hexagonal lanthana (P-3m1, trigonal), Al(La), charge -1, spin 1/2, about Cs symmetry, nucleus: La with 7 O at 2.35 to 2.70 Å, 8.62 Å from the atom with the most spin / HSE06 (remark: hardly checked against measurements for such a metal; the cell is far too small for this state; the orbital term is left out, and may be large; the isotropic part lacks core polarization) / ¹³⁹La A-tensor principal component (smallest in magnitude): 13.1 MHz / intermediate-magnitude principal value of the HFC tensor A(¹³⁹La): 13.7 MHz / ¹³⁹La A-tensor principal component (largest in magnitude): 14.0 MHz